Crystal  Space group  Method  Total magnetic moment per atom [μB per atom]
rhombohedral Sr$_{4}$N$_{2}$IBr  R$\bar{3}$m  r2SCAN+rVV10  0.00
BaBi2W4O16  C2/c  r2SCAN+rVV10  0.00
TiNiP  Pnma  r²SCAN  0.00
Li2MgSiS4  Pmn21  PBE0  0.00